DFT results

We ran optB88-vdW//rev-vdW-DF2 on Al(N(CH3)2)Cl2 adsorbed on Al/Cu-terminated η2-CuAl(001) (axes b < c < a) (remark: the same calculation in rev-vdW-DF2 missed its lab check on binding energies) and found that its harmonic ΔG_ads at 200 °C, 10 Pa is -1.30 eV, its harmonic ΔG_ads at 300 °C, 10 Pa is -1.02 eV and its harmonic ΔG_ads at 400 °C, 10 Pa is -0.73 eV.
When Al/Ru-terminated RuAl(110) with adsorbed HCHO is calculated with optB88-vdW//rev-vdW-DF2 (remark: the same calculation in rev-vdW-DF2 missed its lab check on binding energies), the harmonic ΔG_ads at 200 °C, 10 Pa is -0.37 eV, the harmonic ΔG_ads at 300 °C, 10 Pa is -0.10 eV and the harmonic ΔG_ads at 400 °C, 10 Pa is 0.16 eV.
When Al(Me-amd)(CH3)2 on the Rh(111) slab (Me-amd: N,N'-dimethylacetamidinate) is calculated with rev-vdW-DF2 (remark: this method missed its lab check on binding energies; some starts fell apart, so it may be short-lived), the harmonic ΔG_ads at 400 °C, 10 Pa is -0.13 eV.